First-principles data

When Zr2N (P42/mnm) is calculated with r²SCAN, the width of the hyperbolic range of photon energy is 0.00 eV, the chroma C* is 2, the lightness L* is 72, the redness a* is -1, the yellowness b* is 2 and the least plasma energy over polarisations is 3.17 eV. When PdTe5 (P-3m1) is calculated with r²SCAN, the width of the hyperbolic range of photon energy is 0.00 eV, the chroma C* is 3, the lightness L* is 91, the redness a* is 0.00, the yellowness b* is 3 and the least plasma energy over polarisations is 4.05 eV. We ran r²SCAN on CrTe$_{4}$TiV (Cm) and found that its width of the hyperbolic range of photon energy is 0.00 eV, its chroma C* is 3, its lightness L* is 66, its redness a* is -1, its yellowness b* is -3 and its share of sunlight that a flat surface absorbs is 62 %. We ran r²SCAN on BFeSi (C2/m) and found that its width of the hyperbolic range of photon energy is 0.00 eV, its chroma C* is 2, its lightness L* is 76, its redness a* is 0.00, its yellowness b* is 1 and its least plasma energy over polarisations is 0.78 eV. When AlFe$_{5}$Si$_{4}$ (P4/mmm) is calculated with r²SCAN, the width of the hyperbolic range of photon energy is 0.00 eV, the chroma C* is 3, the lightness L* is 74, the redness a* is -2, the yellowness b* is 2 and the least plasma energy over polarisations is 3.35 eV. We ran r²SCAN on Al$_{13}$Pd$_{2}$ (P$\bar{1}$) and found that its width of the hyperbolic range of photon energy is 0.00 eV, its chroma C* is 1, its lightness L* is 91, its redness a* is 1, its yellowness b* is 0.0 and its least plasma energy over polarisations is 5.95 eV. When SbZr (Cmcm) is calculated with r²SCAN, the width of the hyperbolic range of photon energy is 0.00 eV, the chroma C* is 3, the lightness L* is 75, the redness a* is 0.00, the yellowness b* is 3 and the least plasma energy over polarisations is 2.11 eV. We ran r²SCAN on Co$_{4}$Ga$_{3}$Ta (I4/mmm) and found that its width of the hyperbolic range of photon energy is 0.00 eV, its chroma C* is 3, its lightness L* is 74.3, its redness a* is 1, its yellowness b* is -3 and its least plasma energy over polarisations is 2.22 eV. When CuInPr (P$\bar{6}$2m) is calculated with r²SCAN+rVV10, the width of the hyperbolic range of photon energy is 0.00 eV, the chroma C* is 5, the lightness L* is 78.2, the redness a* is -3, the yellowness b* is 4 and the least plasma energy over polarisations is 2.31 eV. When AgBiTe2 (R-3m) is calculated with r²SCAN, the width of the hyperbolic range of photon energy is 0.00 eV, the chroma C* is 2, the lightness L* is 90, the redness a* is -1, the yellowness b* is -1 and the share of sunlight that a flat surface absorbs is 33 %. We ran r²SCAN+rVV10 on In5Se8 (F-43m) and found that its width of the hyperbolic range of photon energy is 0.00 eV, its chroma C* is 5, its lightness L* is 55, its redness a* is 0.00, its yellowness b* is -5 and its least plasma energy over polarisations is 1.49 eV. When RuTi$_{5}$ (C2/m) is calculated with r²SCAN, the width of the hyperbolic range of photon energy is 0.00 eV, the chroma C* is 1, the lightness L* is 80, the redness a* is -1, the yellowness b* is 0.0 and the least plasma energy over polarisations is 2.81 eV. When Nb$_{25}$O$_{40}$Sr$_{4}$ (P2/m) is calculated with r²SCAN, the width of the hyperbolic range of photon energy is 0.00 eV, the chroma C* is 4, the lightness L* is 68, the redness a* is -2, the yellowness b* is 3 and the least plasma energy over polarisations is 1.43 eV. When Cr$_{5}$Ga (Cmmm) is calculated with r²SCAN, the width of the hyperbolic range of photon energy is 0.00 eV, the chroma C* is 2, the lightness L* is 75, the redness a* is 2, the yellowness b* is -1 and the share of sunlight that a flat surface absorbs is 46 %. We ran r²SCAN on Ge$_{2}$Zn$_{2}$Zr (P$\bar{3}$m1) and found that its width of the hyperbolic range of photon energy is 0.00 eV, its chroma C* is 3, its lightness L* is 77, its redness a* is 1, its yellowness b* is -3 and its least plasma energy over polarisations is 3.14 eV. We ran r²SCAN on La$_{3}$O$_{2}$Pb (I4/mmm) and found that its width of the hyperbolic range of photon energy is 0.00 eV, its chroma C* is 8, its lightness L* is 72.3, its redness a* is 0.00, its yellowness b* is -8 and its least plasma energy over polarisations is 1.97 eV. We ran r²SCAN on GdFeO3-type BiMnO$_{3}$ and found that its width of the hyperbolic range of photon energy is 0.00 eV, its chroma C* is 8, its lightness L* is 48.3, its redness a* is -1, its yellowness b* is -8 and its least plasma energy over polarisations is 2.58 eV. When Co$_{3}$Ga$_{8}$Y$_{3}$ (Immm) is calculated with r²SCAN, the width of the hyperbolic range of photon energy is 0.00 eV, the chroma C* is 2, the lightness L* is 78.2, the redness a* is 1, the yellowness b* is 1 and the least plasma energy over polarisations is 1.66 eV. We ran r²SCAN on BaPd$_{2}$Sn (Pnma) and found that its width of the hyperbolic range of photon energy is 0.00 eV, its chroma C* is 6, its lightness L* is 76.6, its redness a* is -3, its yellowness b* is 5 and its least plasma energy over polarisations is 2.50 eV. When Mo$_{5}$Nb (Cmmm) is calculated with r²SCAN, the width of the hyperbolic range of photon energy is 0.00 eV, the chroma C* is 1, the lightness L* is 81.7, the redness a* is 0.00, the yellowness b* is 0.0 and the least plasma energy over polarisations is 7.40 eV. We ran r²SCAN on TiSnSb (Fddd) and found that its width of the hyperbolic range of photon energy is 0.00 eV, its chroma C* is 2, its lightness L* is 78, its redness a* is 0.00, its yellowness b* is 2 and its least plasma energy over polarisations is 2.78 eV. When Hf5Ge3 (P63/mcm) is calculated with r²SCAN+rVV10, the width of the hyperbolic range of photon energy is 0.00 eV, the chroma C* is 5, the lightness L* is 77, the redness a* is -3, the yellowness b* is 4 and the least plasma energy over polarisations is 2.61 eV. When Mg$_{2}$Ni$_{3}$Zn (R$\bar{3}$m) is calculated with r²SCAN, the width of the hyperbolic range of photon energy is 0.00 eV, the chroma C* is 17, the lightness L* is 82, the redness a* is 2, the yellowness b* is 17 and the least plasma energy over polarisations is 3.94 eV. We ran r²SCAN on AlHf (P4/mmm) and found that its width of the hyperbolic range of photon energy is 0.00 eV, its chroma C* is 2, its lightness L* is 75, its redness a* is 1, its yellowness b* is 1 and its least plasma energy over polarisations is 5.31 eV.